First-principles data

Crystal & Space group & Theory & Formation energy [eV per atom] \\
\hline
MnAlPaO5 & C2/c & r²SCAN+U & -3.06 \\
Sc2MgGa2 & P4/mbm & r2SCAN & -0.57 \\
Ba2Au4Zn3In & P-4m2 & r2SCAN & -0.56 \\
V14MoAl & Cmmm & r2SCAN & -0.07 \\
MgMn3I8 & R-3m & r²SCAN+U+rVV10 & -0.94 \\
Sc2Ru5InB2 & P4/mbm & r2SCAN & -0.50 \\
Ti3Ru2Ir & P4/mmm & r2SCAN & -0.86 \\
Ni4InSi & Pmc21 & r2SCAN & -0.26 \\
Sc3As & Pnma & r2SCAN & -0.82 \\
Ca2Os2Si2C & C2/m & r2SCAN & -0.57 \\
Ag2SnBi & Pbcm & r²SCAN+rVV10 & 0.10 \\
Zr4Cr & I4/m & r2SCAN & 0.12 \\
Ca2LaTi2O7 & I4/mmm & r²SCAN+U & -3.43 \\
LaPdAuGe2 & P4/nmm & r2SCAN & -0.79 \\
V2RhPd3 & Pmm2 & r2SCAN & -0.30 \\
Y2AuS & Cmcm & r2SCAN & -1.60 \\